Calculations on a free-standing (001) slab of monoclinic (P21/c) Hf0.5Zr0.5O2 with 6 cation layers (Hf and Zr in alternate planes, with 1 × (O replaced by NH) on each face per 27 Å² cell) with PBEsol on r2SCAN+rVV10 geometries (remark: not checked against measurements) yield a surface formation energy (mean of both faces, relative to the crystal and free NH3 and H2O at 0 K) of 2.2 J m-2, a relative energy ΔE with the bulk m-phase (P21/c) and isolated NH3 and H2O at 0 K as reference states of 621.2 meV per cation, a bulk energy of the parent phase with respect to monoclinic P21/c bulk of 0.1 meV per cation and a reaction energy ΔE per replacement of O with NH on the pristine film, consuming NH3 and releasing H2O (negative if favourable) of 1.037 eV.